Computed values

formula & symmetry & method & result \\
\hline
Ir$_{2}$PdGa$_{3}$ & P4/mmm & DFT (r2SCAN) & absorptive part of the interband relative permittivity at 0.5 eV 31; absorptive part of the interband relative permittivity at 0.75 eV 18; absorptive part of the interband relative permittivity at 1 eV 18; absorptive part of the interband relative permittivity at 1.25 eV 20; absorptive part of the interband relative permittivity at 1.5 eV 19; absorptive part of the interband relative permittivity at 2 eV 12 \\
NdNiGa$_{4}$ & Cmcm & DFT (r2SCAN) & absorptive part of the interband relative permittivity at 3 eV 17; absorptive part of the interband relative permittivity at 5 eV 8.2 \\
LiGa & Fd-3m & DFT (r2SCAN) & absorptive part of the interband relative permittivity at 0.5 eV 1.6; absorptive part of the interband relative permittivity at 0.75 eV 6.2; absorptive part of the interband relative permittivity at 1 eV 30; absorptive part of the interband relative permittivity at 1.25 eV 38; absorptive part of the interband relative permittivity at 1.5 eV 36; absorptive part of the interband relative permittivity at 2 eV 27 \\
Fe2Pd2Pt & Immm & DFT (r2SCAN) & absorptive part of the interband relative permittivity at 0.5 eV 50; absorptive part of the interband relative permittivity at 0.75 eV 32; absorptive part of the interband relative permittivity at 1 eV 22; absorptive part of the interband relative permittivity at 1.25 eV 21; absorptive part of the interband relative permittivity at 1.5 eV 25; absorptive part of the interband relative permittivity at 2 eV 27 \\
La$_{3}$Pt$_{2}$ & R$\bar{3}$ & DFT (r2SCAN) & absorptive part of the interband relative permittivity at 0.5 eV 101; absorptive part of the interband relative permittivity at 0.75 eV 59; absorptive part of the interband relative permittivity at 1 eV 43; absorptive part of the interband relative permittivity at 1.25 eV 34; absorptive part of the interband relative permittivity at 1.5 eV 26; absorptive part of the interband relative permittivity at 2 eV 13 \\
ordered Pt$_{2}$Sn$_{0.5}$Ge$_{0.5}$ & C2/c & DFT (r2SCAN) & absorptive part of the interband relative permittivity at 0.5 eV 52; absorptive part of the interband relative permittivity at 0.75 eV 42; absorptive part of the interband relative permittivity at 1 eV 35; absorptive part of the interband relative permittivity at 1.25 eV 30; absorptive part of the interband relative permittivity at 1.5 eV 28; absorptive part of the interband relative permittivity at 2 eV 20 \\
CaLaPt$_{2}$P$_{2}$ & P$\bar{3}$m1 & DFT (r2SCAN) & absorptive part of the interband relative permittivity at 0.5 eV 12; absorptive part of the interband relative permittivity at 0.75 eV 20; absorptive part of the interband relative permittivity at 1 eV 28; absorptive part of the interband relative permittivity at 1.25 eV 24; absorptive part of the interband relative permittivity at 1.5 eV 16; absorptive part of the interband relative permittivity at 2 eV 6.8 \\
Ca$_{2}$NiP & Amm2 & DFT (r2SCAN) & absorptive part of the interband relative permittivity at 0.5 eV 22; absorptive part of the interband relative permittivity at 0.75 eV 16; absorptive part of the interband relative permittivity at 1 eV 12; absorptive part of the interband relative permittivity at 1.25 eV 11; absorptive part of the interband relative permittivity at 1.5 eV 15; absorptive part of the interband relative permittivity at 2 eV 11 \\
Au$_{5}$GeBi$_{2}$ & Cm & DFT (r2SCAN) & absorptive part of the interband relative permittivity at 3 eV 15; absorptive part of the interband relative permittivity at 5 eV 5.8 \\
LaPd3Si & Imma & DFT (r2SCAN) & absorptive part of the interband relative permittivity at 0.5 eV 56; absorptive part of the interband relative permittivity at 0.75 eV 43; absorptive part of the interband relative permittivity at 1 eV 33; absorptive part of the interband relative permittivity at 1.25 eV 26; absorptive part of the interband relative permittivity at 1.5 eV 22; absorptive part of the interband relative permittivity at 2 eV 19 \\
CaNi$_{3}$B$_{2}$ & P6/mmm & DFT (r2SCAN) & absorptive part of the interband relative permittivity at 0.5 eV 25; absorptive part of the interband relative permittivity at 0.75 eV 35; absorptive part of the interband relative permittivity at 1 eV 41; absorptive part of the interband relative permittivity at 1.25 eV 28; absorptive part of the interband relative permittivity at 1.5 eV 28; absorptive part of the interband relative permittivity at 2 eV 17 \\
Cu$_{2}$Au$_{2}$Sn & P4/mbm & DFT (r2SCAN) & absorptive part of the interband relative permittivity at 0.5 eV 56; absorptive part of the interband relative permittivity at 0.75 eV 61; absorptive part of the interband relative permittivity at 1 eV 62; absorptive part of the interband relative permittivity at 1.25 eV 70; absorptive part of the interband relative permittivity at 1.5 eV 41; absorptive part of the interband relative permittivity at 2 eV 18 \\
PdAuBi$_{6}$ & R$\bar{3}$ & r²SCAN+rVV10 & absorptive part of the interband relative permittivity at 3 eV 11; absorptive part of the interband relative permittivity at 5 eV 3.7 \\
La$_{2}$Mg$_{15}$In$_{2}$ & R$\bar{3}$m & DFT (r2SCAN) & absorptive part of the interband relative permittivity at 3 eV 11; absorptive part of the interband relative permittivity at 5 eV 1.9 \\
La$_{4}$ScZn & P4/mmm & DFT (r2SCAN) & absorptive part of the interband relative permittivity at 0.5 eV 58; absorptive part of the interband relative permittivity at 0.75 eV 51; absorptive part of the interband relative permittivity at 1 eV 39; absorptive part of the interband relative permittivity at 1.25 eV 39; absorptive part of the interband relative permittivity at 1.5 eV 33; absorptive part of the interband relative permittivity at 2 eV 22 \\
CaAgSb & P$\bar{6}$2m & DFT (r2SCAN) & absorptive part of the interband relative permittivity at 0.5 eV 0.69; absorptive part of the interband relative permittivity at 0.75 eV 1.2; absorptive part of the interband relative permittivity at 1 eV 1.9; absorptive part of the interband relative permittivity at 1.25 eV 2.3; absorptive part of the interband relative permittivity at 1.5 eV 6.6; absorptive part of the interband relative permittivity at 2 eV 11 \\